First-principles data

ZrAuInSn [Pmmm]
functional: DFT-PBEsol
VRH Poisson's ratio: 0.348
longitudinal sound speed in the polycrystalline material: 3.865 km/s
aggregate shear-wave velocity V$_{S}$: 1.865 km/s
elastic Debye temperature θ$_{D}$: 228.8 K

half-Heusler NbIrGe
functional: DFT-PBEsol
VRH Poisson's ratio: 0.330
longitudinal sound speed in the polycrystalline material: 5.284 km/s
aggregate shear-wave velocity V$_{S}$: 2.663 km/s
elastic Debye temperature θ$_{D}$: 341.8 K

B1 scandium phosphide
functional: PET-OMAD-S (machine-learned potential)
VRH Poisson's ratio: 0.256
longitudinal sound speed in the polycrystalline material: 7.161 km/s
aggregate shear-wave velocity V$_{S}$: 4.102 km/s
elastic Debye temperature θ$_{D}$: 517.2 K

La$_{2}$RuP [Amm2]
functional: DFT-PBEsol
VRH Poisson's ratio: 0.355
longitudinal sound speed in the polycrystalline material: 3.782 km/s
aggregate shear-wave velocity V$_{S}$: 1.795 km/s
elastic Debye temperature θ$_{D}$: 211.8 K

Na$_{2}$AgAsS$_{4}$ [I-4]
functional: DFT-PBEsol
remark: doubtful: two programs disagree under PBEsol
VRH Poisson's ratio: 0.351
aggregate shear-wave velocity V$_{S}$: 1.768 km/s
elastic Debye temperature θ$_{D}$: 209.2 K

A15 Ta$_{3}$Pt
functional: DFT-PBEsol
VRH Poisson's ratio: 0.312
longitudinal sound speed in the polycrystalline material: 4.593 km/s
aggregate shear-wave velocity V$_{S}$: 2.401 km/s
elastic Debye temperature θ$_{D}$: 311.4 K

ScRhPdCu [Pmmm]
functional: DFT-PBEsol
VRH Poisson's ratio: 0.317
longitudinal sound speed in the polycrystalline material: 5.348 km/s
aggregate shear-wave velocity V$_{S}$: 2.767 km/s
elastic Debye temperature θ$_{D}$: 379.6 K

Sr$_{3}$MgN [Pm-3m]
functional: DFT-HSE06
VRH Poisson's ratio: 0.240
longitudinal sound speed in the polycrystalline material: 4.410 km/s
aggregate shear-wave velocity V$_{S}$: 2.580 km/s
elastic Debye temperature θ$_{D}$: 271.7 K

barium silicofluoride [Fm-3m]
functional: PBEsol+D3
VRH Poisson's ratio: 0.361

LiVCoAl [F-43m]
functional: DFT-PBEsol
VRH Poisson's ratio: 0.236
longitudinal sound speed in the polycrystalline material: 7.390 km/s
aggregate shear-wave velocity V$_{S}$: 4.346 km/s
elastic Debye temperature θ$_{D}$: 633.3 K

ReSSe [F-43m]
functional: MACE-MPA-0 (machine-learned potential)
VRH Poisson's ratio: 0.300
longitudinal sound speed in the polycrystalline material: 4.311 km/s
aggregate shear-wave velocity V$_{S}$: 2.305 km/s
elastic Debye temperature θ$_{D}$: 285.2 K

V$_{3}$Mo$_{5}$ [Im-3m]
functional: DFT (LDA)
VRH Poisson's ratio: 0.329
longitudinal sound speed in the polycrystalline material: 6.551 km/s
aggregate shear-wave velocity V$_{S}$: 3.305 km/s
elastic Debye temperature θ$_{D}$: 457.5 K

KBaTa$_{2}$O$_{6}$ [Fm-3m]
functional: DFT-PBEsol
VRH Poisson's ratio: 0.259
longitudinal sound speed in the polycrystalline material: 6.632 km/s
aggregate shear-wave velocity V$_{S}$: 3.782 km/s
elastic Debye temperature θ$_{D}$: 531.1 K

cesium iodide [Fm-3m]
functional: DFT-PBEsol
VRH Poisson's ratio: 0.307
longitudinal sound speed in the polycrystalline material: 2.035 km/s
aggregate shear-wave velocity V$_{S}$: 1.074 km/s
elastic Debye temperature θ$_{D}$: 93.48 K
experiment: CsI (CsCl structure, Pm-3m): longitudinal speed of sound 2.212 km/s (polycrystal, derived from elastic constants and density, VRH average); CsI (CsCl type, Pm-3m): Poisson's ratio 0.255 (286 K, Hill average of single-crystal elastic constants, ultrasonic pulse), transverse speed of sound 1.276 km/s (286 K, Hill average from single-crystal constants, ultrasonic pulse); CsI (Pm-3m): Debye temperature 124 K (single crystal)

KCaIrH$_{6}$ [F-43m]
functional: DFT (LDA)
VRH Poisson's ratio: 0.283
longitudinal sound speed in the polycrystalline material: 4.033 km/s
aggregate shear-wave velocity V$_{S}$: 2.218 km/s
elastic Debye temperature θ$_{D}$: 330.4 K

Ba$_{2}$SnBiO$_{6}$ [Fm-3m]
functional: DFT-PBEsol
VRH Poisson's ratio: 0.261
longitudinal sound speed in the polycrystalline material: 5.550 km/s
aggregate shear-wave velocity V$_{S}$: 3.157 km/s
elastic Debye temperature θ$_{D}$: 420.8 K

CsO$_{4}$I [F-43m]
functional: DFT (LDA)
VRH Poisson's ratio: 0.315
longitudinal sound speed in the polycrystalline material: 2.952 km/s
aggregate shear-wave velocity V$_{S}$: 1.534 km/s
elastic Debye temperature θ$_{D}$: 183.2 K

rubidium lithium sulfate [F-43m]
functional: DFT-PBEsol
VRH Poisson's ratio: 0.348
longitudinal sound speed in the polycrystalline material: 4.781 km/s
aggregate shear-wave velocity V$_{S}$: 2.309 km/s
elastic Debye temperature θ$_{D}$: 304.8 K

HfPtS$_{2}$Se$_{2}$ [Cm]
functional: PET-MAD-S 1.6+D3(BJ) (machine-learned potential)
VRH Poisson's ratio: 0.282

La$_{3}$CAs [Pm-3m]
functional: DFT (LDA)
VRH Poisson's ratio: 0.276
longitudinal sound speed in the polycrystalline material: 4.303 km/s
aggregate shear-wave velocity V$_{S}$: 2.392 km/s
elastic Debye temperature θ$_{D}$: 269.7 K

NaLaAuBi [F-43m]
functional: DFT-PBEsol
VRH Poisson's ratio: 0.332
longitudinal sound speed in the polycrystalline material: 2.939 km/s
aggregate shear-wave velocity V$_{S}$: 1.473 km/s
elastic Debye temperature θ$_{D}$: 164.9 K

BNbO$_{4}$ [F-43m]
functional: BLYP
VRH Poisson's ratio: 0.370
longitudinal sound speed in the polycrystalline material: 8.292 km/s
aggregate shear-wave velocity V$_{S}$: 3.765 km/s
elastic Debye temperature θ$_{D}$: 474.3 K

Ba$_{2}$ZrNbO$_{6}$ [Fm-3m]
functional: DFT-PBEsol
VRH Poisson's ratio: 0.274
longitudinal sound speed in the polycrystalline material: 6.736 km/s
aggregate shear-wave velocity V$_{S}$: 3.756 km/s
elastic Debye temperature θ$_{D}$: 516.1 K

Zr3ZnC [Pm-3m]
functional: DFT-HSE06
VRH Poisson's ratio: 0.205
longitudinal sound speed in the polycrystalline material: 6.615 km/s
aggregate shear-wave velocity V$_{S}$: 4.030 km/s
elastic Debye temperature θ$_{D}$: 503.6 K

L12 Pd$_{3}$Cu
functional: vdW-DF2
VRH Poisson's ratio: 0.378
longitudinal sound speed in the polycrystalline material: 4.016 km/s
aggregate shear-wave velocity V$_{S}$: 1.781 km/s
elastic Debye temperature θ$_{D}$: 237.0 K

MgInF$_{6}$ [Fm-3m]
functional: DFT-HSE06
VRH Poisson's ratio: 0.370

CaIn$_{3}$ [Pm-3m]
functional: HSEsol
VRH Poisson's ratio: 0.261
longitudinal sound speed in the polycrystalline material: 3.484 km/s
aggregate shear-wave velocity V$_{S}$: 1.981 km/s
elastic Debye temperature θ$_{D}$: 224.6 K

Rb2HgSe [Fm-3m]
functional: vdW-DF
VRH Poisson's ratio: 0.315
longitudinal sound speed in the polycrystalline material: 2.522 km/s
aggregate shear-wave velocity V$_{S}$: 1.310 km/s
elastic Debye temperature θ$_{D}$: 131.6 K

KLuRuH$_{6}$ [F-43m]
functional: DFT-PBEsol
VRH Poisson's ratio: 0.288
longitudinal sound speed in the polycrystalline material: 4.287 km/s
aggregate shear-wave velocity V$_{S}$: 2.340 km/s
elastic Debye temperature θ$_{D}$: 359.5 K

Y$_{3}$SnC [Pm-3m]
functional: DFT-PBEsol
VRH Poisson's ratio: 0.196
longitudinal sound speed in the polycrystalline material: 5.525 km/s
aggregate shear-wave velocity V$_{S}$: 3.397 km/s
elastic Debye temperature θ$_{D}$: 394.9 K

Sr$_{2}$LuFeO$_{6}$ [Fm-3m]
functional: DFT-PBEsol
remark: not the ground state
VRH Poisson's ratio: 0.293
longitudinal sound speed in the polycrystalline material: 6.229 km/s
aggregate shear-wave velocity V$_{S}$: 3.372 km/s
elastic Debye temperature θ$_{D}$: 484.0 K

ScRuNiAl [F-43m]
functional: DFT-HSE06
VRH Poisson's ratio: 0.250
longitudinal sound speed in the polycrystalline material: 6.593 km/s
aggregate shear-wave velocity V$_{S}$: 3.805 km/s
elastic Debye temperature θ$_{D}$: 521.1 K